DFT results

Task: estimate the DFT-r2SCAN result for enargite-type copper thiophosphate.
Answer: mean electron effective mass 0.78 electron masses

Q: What does r2SCAN+rVV10 give for NbS2ICl (Cm)?
A: The mean electron effective mass is 1.18 electron masses.

Task: estimate the DFT-r2SCAN result for potassium tin oxide (K$_2$Sn$_2$O$_3$) (Pmmn, no. 59).
Answer: mean electron effective mass 0.53 electron masses

Q: What does r2SCAN+rVV10 give for sodium silver bromide (NaAgBr$_2$) (P4/mmm, no. 123)?
A: The mean electron effective mass is 0.26 electron masses.

Q: What does r2SCAN+rVV10 give for potassium lanthanum mercury selenide (KLaHg$_2$Se$_4$) (P$\bar{3}$m1, no. 164)?
A: The mean electron effective mass is 0.10 electron masses.

Q: What does r2SCAN+rVV10 give for BiCl (C2/m)?
A: The mean electron effective mass is 0.25 electron masses.

Q: What does DFT-r2SCAN give for PbPo(BO3)2 (R-3)?
A: The mean electron effective mass is 0.90 electron masses.

Task: estimate the DFT-r2SCAN result for rubidium copper tin telluride (Rb$_2$Cu$_2$SnTe$_4$) (Fmm2, no. 42).
Answer: mean electron effective mass 0.48 electron masses

Task: estimate the r2SCAN+rVV10 result for ReSeS (P-1).
Answer: mean electron effective mass 0.78 electron masses

Task: estimate the r2SCAN+rVV10 result for MgTe (magnesium telluride) (Fm$\bar{3}$m, no. 225).
Answer: mean electron effective mass 0.24 electron masses

Q: What does r2SCAN+rVV10 give for ThRhBi intermetallic (F$\bar{4}$3m, no. 216)?
A: The mean electron effective mass is 0.28 electron masses.

Task: estimate the DFT-r2SCAN result for Sb$_2$OS$_2$ (antimony oxysulfide) (P2$_1$/m, no. 11).
Answer: mean electron effective mass 0.32 electron masses

Q: What does r2SCAN+rVV10 give for lithium strontium copper arsenide (LiSr$_2$CuAs$_2$) (Pmmn, no. 59)?
A: The mean electron effective mass is 0.39 electron masses.

Q: What does DFT-r2SCAN give for PbS (lead sulfide) (Immm, no. 71)?
A: The mean electron effective mass is 0.34 electron masses.
In the lab, PbS (halite, Fm-3m) shows an electron mass of 0.16 m_e.

Q: What does r2SCAN+D4 give for Zn$_3$Te$_2$I$_2$ (Pmc2$_1$, no. 26)?
A: The mean electron effective mass is 0.21 electron masses.

Task: estimate the r2SCAN+D4 result for AgNO$_3$·H$_2$O (P1, no. 1).
Answer: mean electron effective mass 1.08 electron masses

Q: What does DFT-r2SCAN give for Sn2SeBr2 (R-3m)?
A: The mean electron effective mass is 0.30 electron masses.

Task: estimate the r2SCAN+rVV10 result for AgZn2InTe4 (Pmn21).
Answer: mean electron effective mass 0.11 electron masses

Task: estimate the DFT-r2SCAN result for rubidium niobium selenide (RbNbSe$_2$) (P6$_3$/mmc, no. 194).
Answer: mean electron effective mass 0.86 electron masses

Task: estimate the r2SCAN+rVV10 result for Ba2SiP4 (I-42d).
Answer: mean electron effective mass 0.82 electron masses

Task: estimate the r2SCAN+D4 result for rhombohedral germanium telluride.
Answer: mean electron effective mass 0.20 electron masses

Q: What does DFT-r2SCAN give for Zn$_2$LiBO$_4$ (Pnma, no. 62)?
A: The mean electron effective mass is 0.42 electron masses.

Task: estimate the DFT-r2SCAN result for Lu$_2$CBr$_2$ (R$\bar{3}$m, no. 166).
Answer: mean electron effective mass 0.50 electron masses

Q: What does r2SCAN+rVV10 give for lithium copper hafnium telluride (LiCu$_3$HfTe$_4$) (P$\bar{4}$3m, no. 215)?
A: The mean electron effective mass is 0.92 electron masses.